{"compound": "Fr2MnCl4", "space_group": "I4/mmm", "method": "r2SCAN", "calculated maximum gap around the Fermi energy [eV]": 3.704, "calculated energy gap between occupied and unoccupied states [eV]": 3.704}
{"compound": "Hf2PSe2", "space_group": "No. 166", "system": "two-dimensional crystal, 1-layer-thick film", "method": "r2SCAN", "remark": "doubtful: it includes the strain energy of another functional's geometry", "formation energy per atom [eV per atom]": -1.49}
{"compound": "Ga4N3P", "space_group": "No. 31", "system": "neutral lithium at an interstitial site, cell size N_atoms = 32", "method": "HSE06", "calculated maximum gap around the Fermi energy [eV]": 2.312, "calculated energy gap between occupied and unoccupied states [eV]": 0.000}
{"compound": "HfZr3CN3", "space_group": "No. 99", "system": "neutral zirconium on the hafnium site, cell size N_atoms = 32", "method": "HSE06", "density of states within about 0.4 eV of the Fermi energy [states/eV per atom]": 0.247}
{"compound": "Ag2GeSiTe4", "space_group": "No. 42", "method": "HSE06", "formation energy per atom [eV per atom]": -0.09}
{"compound": "MgMoN2", "space_group": "No. 194", "system": "strontium-for-magnesium substitution, site fraction 1/8", "method": "r2SCAN", "a-axis length [Å]": 2.938, "cell parameter along the c axis [Å]": 10.75, "average nearest-neighbor distance at the 6-coordinate dopant site [Å]": 2.343, "ΔV/V (per-atom volumes) [%]": 4.160}
{"compound": "Ba2MgPd4In3", "space_group": "C222", "system": "La substituting for Ba, 1 in 6", "method": "PBEsol", "density of states within about 0.4 eV of the Fermi energy [states/eV per atom]": 0.570}
{"compound": "Cs2MoOCl5", "space_group": "I4mm", "system": "(100) surface, 7.2 Å film", "method": "r2SCAN", "EA [eV]": 4.30}
{"compound": "SrPb2Se3", "space_group": "No. 71", "method": "PET-MAD-S 1.6 (machine-learned potential)", "cell volume per atom [Å³/atom]": 30.0}
{"compound": "CuWS4", "space_group": "No. 15", "method": "LDA", "density of states within about 0.4 eV of the Fermi energy [states/eV per atom]": 0.499}
{"compound": "InGaAlAs3", "space_group": "No. 156", "system": "selenium-for-arsenic substitution (next to 1 Al and 3 Ga), site fraction 1/12", "method": "PBEsol+D3", "calculated energy gap between occupied and unoccupied states [eV]": 0.000}
{"compound": "tetragonal CuRh2O4", "system": "sulfur-for-oxygen substitution, site fraction 1/16", "method": "BEEF-vdW", "density of states within about 0.4 eV of the Fermi energy [states/eV per atom]": 0.830, "DOS spin polarization near EF [%]": -18.15, "net μ_spin per cell [μ_B]": 2.995, "largest on-site spin moment [μ_B]": 0.271}
{"compound": "Co3IrAl3Ga", "space_group": "No. 47", "method": "PBEsol", "bulk elastic modulus [GPa]": 207}
{"compound": "Mg4ZrAg5", "space_group": "P4/mmm", "system": "(101) surface, 12.4 Å film", "method": "HSE06", "calculated Eg [eV]": 0.00}
{"compound": "Pt3Au", "space_group": "No. 47", "system": "(110) surface, 4.6-Å-thick slab", "method": "PBEsol", "workfunction [eV]": 5.74}
{"compound": "TlO3Cl", "space_group": "R3m", "system": "neutral Cl-on-Tl antisite, 35-atom cell, from the pure elements", "method": "LDA", "remark": "doubtful: it includes the strain energy of another functional's geometry", "formation energy [eV]": 3.75}